At the r2SCAN ΔSCF level, an In atom (neighbours O at 2.10, 2.14, 2.27 and 2.44 Å; H at 1.78 Å; nearest metal Ga at 3.27 Å; 1.78 Å from the defect) at an O vacancy holding one H (charge -1; as H on metal; the missing O was bonded to 3 In; nearest metals In at 2.0 Å, In at 2.6 Å, In at 2.9 Å, Zn at 3.1 Å and In at 3.6 Å) in amorphous InGaZnO4 of low density (4.75 g/cm³) (remark: not checked against measurements; a learned potential made the glass; metals trap two of the electrons, and in HSE06 such forms are almost never as stable as charge +1; without the cell's charged background, about 0.2 eV higher per unit of positive charge) shows an E_B(In 3d) − ⟨E_B(In 3d, defect-free film)⟩ of 0.35 eV.
At the HSE06 ΔSCF on r2SCAN geometries level, an In atom (neighbours O at 2.14, 2.14, 2.15, 2.20, 2.24 and 2.41 Å; nearest metal In at 3.34 Å) in amorphous In₂O₃ (no defects, quench #4) (remark: not checked against measurements; a learned potential made the glass) shows an E_B(In 3d) − ⟨E_B(In 3d, defect-free film)⟩ of -0.14 eV.
At the LAK ΔSCF on r2SCAN geometries level, an In atom (neighbours O at 2.08, 2.11, 2.11, 2.15 and 2.20 Å; nearest metal In at 3.21 Å) in a-InGaZnO (In:Ga:Zn = 1:3:2) (no defects, quench #7) (remark: not checked against measurements; a learned potential made the glass) shows an E_B(In 3d) − ⟨E_B(In 3d, defect-free film)⟩ of -0.45 eV.
At the LAK ΔSCF on r2SCAN geometries level, an In atom (with a share of the trapped electrons; neighbours O at 2.12, 2.25, 2.26 and 2.30 Å; nearest metal Zn at 2.90 Å; 2.6 Å from the defect) at interstitial H (charge -1; as a hydroxyl; nearest metals In at 2.6 Å, Zn at 2.6 Å, In at 2.6 Å, In at 2.6 Å and Zn at 2.7 Å) in amorphous In-Ga-Zn oxide (In:Ga:Zn = 2:1:1) (remark: not checked against measurements; a learned potential made the glass; it may ionize in a larger cell; metals trap two of the electrons, and in HSE06 such forms are almost never as stable as charge +1; without the cell's charged background, about 0.2 eV higher per unit of positive charge) shows an E_B(In 3d) − ⟨E_B(In 3d, defect-free film)⟩ of -0.80 eV.
According to r2SCAN ΔSCF, an In atom (neighbours O at 2.01, 2.04 and 2.07 Å; H at 1.77 Å; nearest metal Ga at 3.32 Å; 1.77 Å from the defect) at an O vacancy holding two H (charge +2; as one H on metal and a hydroxyl; the missing O was bonded to 3 In; nearest metals In at 1.8 Å, In at 2.3 Å, In at 2.3 Å, In at 3.2 Å and In at 3.6 Å) in amorphous In-Ga-Zn oxide (In:Ga:Zn = 10:1:1) (remark: not checked against measurements; a learned potential made the glass; without the cell's charged background, about 0.2 eV higher per unit of positive charge) has an E_B(In 3d) − ⟨E_B(In 3d, defect-free film)⟩ of 0.64 eV.
According to r2SCAN ΔSCF on HSE06 geometries, an In atom (bonded to 5 O at 2.08 to 2.18 Å; 2.6 Å from the defect's centre; 4.5 Å into the amorphous InGaZnO4 from the interface) at an O vacancy (charge 0; 5.2 Å into the amorphous InGaZnO4 from the interface) in a stack of a-HfO₂ on a-InGaZnO₄ (remark: atoms' shifts narrowly missed their lab check; one small model of the interface) has an In 3d core-level shift (CLS) referenced to the same atom in the defect-free cell of 0.24 eV.
At the r2SCAN ΔSCF level, an In atom (neighbours O at 2.02, 2.14, 2.19, 2.26 and 2.29 Å; H at 1.94 Å; nearest metal In at 3.07 Å; 1.94 Å from the defect) at an O vacancy holding two H (charge +2; as one H on metal and a hydroxyl; the missing O was bonded to 3 In and 1 Zn; nearest metals In at 2.0 Å, Zn at 2.1 Å, In at 2.3 Å, In at 2.7 Å and Ga at 3.1 Å) in amorphous In-Ga-Zn oxide (In:Ga:Zn = 4:2:3) (remark: not checked against measurements; a learned potential made the glass; without the cell's charged background, about 0.2 eV higher per unit of positive charge) shows an E_B(In 3d) − ⟨E_B(In 3d, defect-free film)⟩ of -0.15 eV.